At the GGA-PBE level, indium(III) antimonide-IV in Cmcm, no. 63 shows a density of electronic states g(E) within roughly 0.4 eV on either side of the Fermi level of 0.372 states/eV per atom.